Si: silicon with 1 Al and 1 F added, in charge state +1, structure 054cb9 was studied in PBEsol, where its energy referenced to the starting point equals -0.49 eV.